| crystal | space group | method | result |
|---|---|---|---|
| hexagonal ScSe2Tl | P63/mmc, no. 194 | r²SCAN+rVV10 | Tl-site V_zz -9.05 ×10²¹ V/m²; EFG asymmetry (Tl) 0.00; Sc-site V_zz -0.051 ×10²¹ V/m²; EFG asymmetry (Sc) 0.00; abs(C_Q) for Sc 0.273 MHz; highest pure quadrupole resonance frequency of scandium 0.059 MHz |
| orthorhombic BrCuSe3 | Pmna, no. 53 | r2SCAN meta-GGA | Cu-site V_zz -1.97 ×10²¹ V/m²; EFG asymmetry (Cu) 0.01; abs(C_Q) for Cu 10.5 MHz; highest pure quadrupole resonance frequency of copper 5.24 MHz; Br-site V_zz 20.0 ×10²¹ V/m²; EFG asymmetry (Br) 0.07 |
| Zr2Fe21B6 | Fm-3m | r2SCAN meta-GGA | Zr-site V_zz 0.00 ×10²¹ V/m²; B-site V_zz 0.38 ×10²¹ V/m²; EFG asymmetry (B) 0.00; abs(C_Q) for B 0.371 MHz; highest pure quadrupole resonance frequency of boron 0.185 MHz |
| monoclinic C10H11BrO2 | P21, no. 4 | r²SCAN+rVV10 | Br-site V_zz 73.1 ×10²¹ V/m²; EFG asymmetry (Br) 0.29; abs(C_Q) for Br 545 MHz; highest pure quadrupole resonance frequency of bromine 276 MHz |
| orthorhombic Ni2YZn10 | Fmmm, no. 69 | r2SCAN meta-GGA | Y-site V_zz -4.65 ×10²¹ V/m²; EFG asymmetry (Y) 0.24; Ni-site V_zz -1.53 ×10²¹ V/m²; EFG asymmetry (Ni) 0.59; abs(C_Q) for Ni 5.98 MHz; highest pure quadrupole resonance frequency of nickel 3.16 MHz |
| monoclinic As2Pd7Se2 | C2/m, no. 12 | r2SCAN meta-GGA | As-site V_zz 2.34 ×10²¹ V/m²; EFG asymmetry (As) 0.82; abs(C_Q) for As 17.6 MHz; highest pure quadrupole resonance frequency of arsenic 9.75 MHz; Se-site V_zz -18.0 ×10²¹ V/m²; EFG asymmetry (Se) 0.46 |
| SrCaGa2Sn2 | P63/mmc | r2SCAN meta-GGA | Sr-site V_zz 2.47 ×10²¹ V/m²; EFG asymmetry (Sr) 0.00; abs(C_Q) for Sr 18.2 MHz; highest pure quadrupole resonance frequency of strontium 3.04 MHz; Ca-site V_zz 0.72 ×10²¹ V/m²; EFG asymmetry (Ca) 0.00 |
| monoclinic C15H14BrN3O4 | P21, no. 4 | r²SCAN+rVV10 | Br-site V_zz 6.08 ×10²¹ V/m²; EFG asymmetry (Br) 0.60; abs(C_Q) for Br 45.4 MHz; highest pure quadrupole resonance frequency of bromine 24.0 MHz |
| orthorhombic BaN2O2Si2 | Cmc21, no. 36 | r2SCAN meta-GGA | O-site V_zz 3.01 ×10²¹ V/m²; EFG asymmetry (O) 0.40; abs(C_Q) for O 1.86 MHz; highest pure quadrupole resonance frequency of oxygen 0.543 MHz; N-site V_zz -3.62 ×10²¹ V/m²; EFG asymmetry (N) 0.07 |
| tetragonal InPt3Si4Sr2 | P-4m2, no. 115 | r2SCAN meta-GGA | Sr-site V_zz 2.74 ×10²¹ V/m²; EFG asymmetry (Sr) 0.66; abs(C_Q) for Sr 20.2 MHz; highest pure quadrupole resonance frequency of strontium 3.24 MHz; In-site V_zz -8.74 ×10²¹ V/m²; EFG asymmetry (In) 0.00 |
| tetragonal RuSrY2 | P4/mmm, no. 123 | r2SCAN meta-GGA | Sr-site V_zz -8.43 ×10²¹ V/m²; EFG asymmetry (Sr) 0.00; abs(C_Q) for Sr 62.2 MHz; highest pure quadrupole resonance frequency of strontium 10.4 MHz; Y-site V_zz -0.37 ×10²¹ V/m²; EFG asymmetry (Y) 0.00 |
| Sr6PtP2N | P21/c | r²SCAN+rVV10 | P-site V_zz 1.90 ×10²¹ V/m²; EFG asymmetry (P) 0.94; N-site V_zz 1.40 ×10²¹ V/m²; EFG asymmetry (N) 0.98; abs(C_Q) for N 0.692 MHz; highest pure quadrupole resonance frequency of nitrogen 0.687 MHz |
| La3Ni4In4 | Immm | r2SCAN meta-GGA | In-site V_zz -8.42 ×10²¹ V/m²; EFG asymmetry (In) 0.36; abs(C_Q) for In 157 MHz; highest pure quadrupole resonance frequency of indium 25.9 MHz |
| orthorhombic C2Cr2La | Fddd, no. 70 | r2SCAN meta-GGA | La-site V_zz 5.31 ×10²¹ V/m²; EFG asymmetry (La) 0.39; abs(C_Q) for La 26.4 MHz; highest pure quadrupole resonance frequency of lanthanum 5.58 MHz; Cr-site V_zz 2.85 ×10²¹ V/m²; EFG asymmetry (Cr) 0.13 |
| tetragonal NPPaPd | P4/nmm, no. 129 | r2SCAN meta-GGA | P-site V_zz 0.71 ×10²¹ V/m²; EFG asymmetry (P) 0.00; N-site V_zz 0.46 ×10²¹ V/m²; EFG asymmetry (N) 0.00; abs(C_Q) for N 0.229 MHz; highest pure quadrupole resonance frequency of nitrogen 0.172 MHz |
| monoclinic LaNO5Pb | Cm, no. 8 | r²SCAN+rVV10 | N-site V_zz 0.68 ×10²¹ V/m²; EFG asymmetry (N) 0.49; abs(C_Q) for N 0.337 MHz; highest pure quadrupole resonance frequency of nitrogen 0.294 MHz |
| hexagonal AuGe2In6 | P-62m, no. 189 | r2SCAN meta-GGA | Ge-site V_zz 1.37 ×10²¹ V/m²; EFG asymmetry (Ge) 0.00; abs(C_Q) for Ge 6.47 MHz; highest pure quadrupole resonance frequency of germanium 1.08 MHz |
| ZrNi8Zn3 | P3m1 | r2SCAN meta-GGA | Zr-site V_zz -1.94 ×10²¹ V/m²; EFG asymmetry (Zr) 0.00; abs(C_Q) for Zr 8.27 MHz; highest pure quadrupole resonance frequency of zirconium 2.48 MHz |
| tetragonal ordered Ta0.2Nb0.8Mn | P4/mmm, no. 123 | r2SCAN meta-GGA | Ta-site V_zz 0.47 ×10²¹ V/m²; EFG asymmetry (Ta) 0.00; abs(C_Q) for Ta 36.3 MHz; highest pure quadrupole resonance frequency of tantalum 7.79 MHz |
| Ta5Ru6Sn | P2/m | r2SCAN meta-GGA | Sn-site V_zz 2.76 ×10²¹ V/m²; EFG asymmetry (Sn) 0.20 |
| Sc3CoAl3Si2 | P-62m | r2SCAN meta-GGA | Si-site V_zz -2.23 ×10²¹ V/m²; EFG asymmetry (Si) 0.00 |
| tetragonal SnTaTi | I4/mmm, no. 139 | r2SCAN meta-GGA | Ti-site V_zz -4.02 ×10²¹ V/m²; EFG asymmetry (Ti) 0.00; abs(C_Q) for Ti 24.0 MHz; highest pure quadrupole resonance frequency of titanium 5.15 MHz; Ta-site V_zz -16.3 ×10²¹ V/m²; EFG asymmetry (Ta) 0.34 |
| orthorhombic PTi2 | Pnma, no. 62 | r2SCAN meta-GGA | P-site V_zz 2.86 ×10²¹ V/m²; EFG asymmetry (P) 0.33 |
| Ag2PbSnBr6 | R-3 | r²SCAN+rVV10 | Ag-site V_zz 0.35 ×10²¹ V/m²; EFG asymmetry (Ag) 0.00; Pb-site V_zz 2.90 ×10²¹ V/m²; EFG asymmetry (Pb) 0.00; Sn-site V_zz -0.70 ×10²¹ V/m²; EFG asymmetry (Sn) 0.00 |